Calculated properties

Task: estimate the r2SCAN meta-GGA result for Pt2Nb3Ta3 [R32].
Answer: enthalpy of formation -0.5 eV atom⁻¹

Q: What does DFT-LDA give for Ba4SbI5 [C2/m] (remark: doubtful: it includes the strain energy of another functional's geometry)?
A: The enthalpy of formation is -1.9 eV atom⁻¹.

Task: estimate the MS-PBEl result for SnCuS2 [Pmna].
Answer: enthalpy of formation 0.0 eV atom⁻¹

Q: What does r2SCAN meta-GGA give for ZnPtRhSc [F-43m]?
A: The enthalpy of formation is -1.0 eV atom⁻¹.

Task: estimate the HSE06 hybrid DFT result for Sc2N [P6_3mc] (remark: doubtful: it includes the strain energy of another functional's geometry).
Answer: enthalpy of formation -1.4 eV atom⁻¹

Q: What does MACE-MPA-0+D3(BJ) (machine-learned potential) give for ZnCdCa2Te2Se2 [Pmm2]?
A: The enthalpy of formation is -1.0 eV atom⁻¹.

Q: What does PBEsol+SOC give for Sn4Ge3Pb3 [R3m] (remark: doubtful: it includes the strain energy of another functional's geometry)?
A: The enthalpy of formation is 0.2 eV atom⁻¹.

Q: What does LAK give for Ti6CO2 [P-31m] (remark: doubtful: it includes the strain energy of another functional's geometry)?
A: The enthalpy of formation is -1.5 eV atom⁻¹.

Task: estimate the HSE06 hybrid DFT result for CuLa2LiO2Se2 [P-4m2] (remark: doubtful: it includes the strain energy of another functional's geometry).
Answer: enthalpy of formation -2.4 eV atom⁻¹

Q: What does HSE06 hybrid DFT give for AlRuTa [I4mm] (remark: doubtful: it includes the strain energy of another functional's geometry)?
A: The enthalpy of formation is -0.6 eV atom⁻¹.

Task: estimate the r2SCAN meta-GGA result for CdPt5P [P4/mmm].
Answer: enthalpy of formation -0.4 eV atom⁻¹

Task: estimate the SCAN result for VMoPd [P4/nmm] (remark: doubtful: it includes the strain energy of another functional's geometry).
Answer: enthalpy of formation -0.2 eV atom⁻¹

Task: estimate the DFT-LDA result for SnCs2Cl3Br [I4mm].
Answer: enthalpy of formation -1.8 eV atom⁻¹

Q: What does DFT-LDA give for germanium monoselenide (GeSe) [Cmcm] (remark: doubtful: it includes the strain energy of another functional's geometry)?
A: The enthalpy of formation is -0.1 eV atom⁻¹.
In experiments on GeSe (Pnma), the formation enthalpy is -50.3 kJ/mol (298.15 K).

Task: estimate the mBEEF result for Ti3Al3Si2C4 [P-3m1].
Answer: enthalpy of formation -0.4 eV atom⁻¹

Task: estimate the LAK result for MnFeInGa [Pmmm] (remark: doubtful: it includes the strain energy of another functional's geometry).
Answer: enthalpy of formation 0.1 eV atom⁻¹